Computed values

We ran PET-OMat-S (machine-learned potential) on Cu3V in P63/mmc (remark: not the ground state) and found that its E_form is 0.20 eV per atom.
When MgSn5Se6 in C2/m is calculated with LDA (remark: doubtful: it includes the strain energy of another functional's geometry), the E_form is -0.53 eV per atom.